Compound & Symmetry & Method & Result \\
\hline
cubic N$_{8}$H$_{8}$NaRhO$_{12}$ & Fm$\bar{3}$ & r2SCAN meta-GGA & distance to the next valence band 0.00 eV \\
orthorhombic GaBa$_{5}$LiN$_{3}$F$_{5}$ & Pnma & r2SCAN + spin-orbit coupling & valence spin splitting 0.00 meV; valence spin splitting coefficient α 0.00 eV Å; conduction spin splitting 0.00 meV; conduction spin splitting coefficient α 0.00 eV Å \\
Sr2AuBi2 & C2/m & r2SCAN+rVV10 & sunlight absorbed by an opaque piece 56 %; daylight through a 10 nm film 27 %; width of hyperbolic range 0.00 eV; mean interband ε2 from 800 to 2500 nm 16 \\
orthorhombic AgK$_{3}$H$_{4}$ & Imm2 & r2SCAN meta-GGA & electron mass (along c) 0.56 m_e; electron mass (along a) 0.69 m_e; electron mass (along b) 1.2 m_e \\
orthorhombic FeEuSr$_{2}$O$_{5}$ & Fmmm & r2SCAN+U & hole mass (along a) 2.2 m_e; hole mass (along c) 3.0 m_e; hole mass (along b) 3.4 m_e \\
tetragonal BiTiH & P4/nmm & r2SCAN+rVV10 & magnetisation 0.028 T; spin polarisation at Fermi level 4 % \\
monoclinic Al$_{2}$ScBa$_{3}$O$_{8}$ & C2/m & r2SCAN meta-GGA & other spins edge below the valence band top 0.02 eV; other spins edge above the conduction band bottom 3.56 eV \\
K3Tl2AcO6 & C2/m & r2SCAN shifted to the HSE06 gap & theoretical onset above band gap 0.35 eV; onset of direct absorption at 10 per μm 3.36 eV; direct absorption at 589 nm 0.00 per μm; efficiency of an ideal solar cell 0.5 μm thick by direct absorption 11.1 % \\
tetragonal Al$_{9}$Rh$_{2}$La & I4$_{1}$/amd & r2SCAN meta-GGA & plasma frequency 2.27 eV; rms Fermi velocity 2.93 ×10⁵ m/s; resistivity times mean free path 31.2 ×10⁻¹⁶ Ω m²; lowest plasma frequency 1.75 eV; highest plasma frequency 3.04 eV; resistivity times mean free path along best axis 18.8 ×10⁻¹⁶ Ω m² \\
langasite-type NbAl$_{3}$Sr$_{3}$Si$_{2}$O$_{14}$ & - & r2SCAN meta-GGA & electron density of states mass 12 m_e; effective density of conduction states at 300 K 1e+21 per cm³; distance to the next conduction band 0.00 eV; hole mass 4.2 m_e; hole density of states mass 12 m_e; effective density of valence states at 300 K 1e+21 per cm³ \\
Zr4CSb2P & P-3m1 & r2SCAN meta-GGA & theoretical band gap 0.00 eV \\
Li4GaSbO6 & C2 & HSE06 hybrid DFT & theoretical least direct gap 5.76 eV; theoretical band gap with spin-orbit coupling 5.61 eV; theoretical least direct gap with spin-orbit coupling 5.76 eV \\